Computed values

tetragonal ordered Mg0.5Cd0.5Sc (space group P4/mmm, tetragonal) | PET-OMat-S (machine-learned potential) | Voigt–Reuss–Hill shear modulus: 28.68 GPa | isotropic Young's modulus in the Voigt–Reuss–Hill (VRH) scheme: 73.59 GPa | stiffness matrix element C11: 109.1 GPa | stiffness matrix element C12: 7.03 GPa | stiffness matrix element C13: 51.43 GPa | stiffness matrix element C33: 71.13 GPa
Ga7P5Sb2 (space group R3m) | PBEsol | atomic volume: 22.4 Å³ per atom
trigonal Al3P2As (space group P3m1, trigonal), +1.5% [1-100] uniaxial strain | LDA | computed E_g: 1.19 eV
monoclinic Ge3SSe2 (space group C2/m, monoclinic) | r²SCAN | mass per unit volume: 5.290 g cm⁻³ | mean nearest-neighbor separation: 2.740 Å | unit-cell edge length a: 20.36 Å | b: 3.923 Å | lattice constant c: 6.800 Å | conventional unit-cell parameter β: 109.5 deg
trigonal antimony sulfoiodide (space group P3m1, trigonal) | GW (G0W0 from r2SCAN) | computed E_g: 2.12 eV [measured: SbSI (phase not stated): band gap 1.84 eV (indirect, microrods)]
monoclinic Tl2PdHgCl6 (space group C2/m, monoclinic) | LDA | bulk modulus B_0: 39 GPa
KMg4P3 (space group R-3m) | HSE06 | mass per unit volume: 2.044 g cm⁻³ | mean nearest-neighbor separation: 2.625 Å | unit-cell edge length a: 4.277 Å | lattice constant c: 35.26 Å | average P-site bond length (first coordination sphere): 2.647 Å
monoclinic ZrZnGa (space group C2/m, monoclinic) | r2SCAN+D3(BJ)-ATM | average DOS within approximately ±0.2 eV of the Fermi level: 0.310 states/eV per atom
L10 titanium aluminide | r2SCAN+SOC | average DOS within approximately ±0.2 eV of the Fermi level: 0.792 states/eV per atom | mean carrier speed at the Fermi energy: 4.107 10⁵ m/s | unscreened plasma energy averaged over polarisation directions: 4.983 eV | in-plane Drude plasma frequency: 5.182 eV | c-axis Drude plasma frequency: 4.561 eV | ⟨ρλ⟩ (orientational average): 9.186 10⁻¹⁶ Ω m²
La2CCl2 (space group P-3m1) | rVV10 | harmonic mean of the directional hole effective masses: 2.074 m_e | Voigt–Reuss–Hill shear modulus: 18.64 GPa | isotropic Young's modulus in the Voigt–Reuss–Hill (VRH) scheme: 47.85 GPa | stiffness matrix element C11: 91.81 GPa | stiffness matrix element C12: 37.47 GPa
Cu2ZnSnSe2Te2 (space group Fmm2) | r²SCAN | lowest zone-center optical phonon frequency (negative if imaginary): 53.69 cm⁻¹ | mean κ_lat (T = 300 K): 6.263 W/(m K) | Tr(κ_L)/3 at 300 K with zero isotopic mass variance: 6.352 W/(m K)
orthorhombic La3ScS4 (space group Cmmm, orthorhombic), cell parameters taken from La3YS4 | r²SCAN | mean nearest-neighbor separation: 2.826 Å | mean distance between the scandium site and the 6 closest atoms: 2.754 Å